DFT results

When tetragonal ZnSnP2 (100)/tetragonal ZnGeAs2 (100), fit 2 is calculated with r²SCAN+rVV10, the work of separation is 1.90 J/m², the shortest distance across is 2.35 Å and the interface dipole is 0.05 eV.
We ran r²SCAN+rVV10 on hcp Os (0001)/fcc Ni (111) and found that its work of separation is 5.03 J/m², its shortest distance across is 2.42 Å and its contact potential is 0.36 eV.
When the Cu (001)/WB (110) (α-MoB structure) interface is calculated with r²SCAN+rVV10, the work of separation is 3.35 J/m², the work of adhesion (at most twice the metal's surface energy) is 3.35 J/m², the contact angle is 49 degrees and the spacing is 1.53 Å.
We ran r²SCAN+rVV10 on P63/mcm Hf5Si3(0001) on P63/mmc InSe(0001) (remark: this method failed a lab check: work of separation) and found that its work of separation is 2.24 J/m².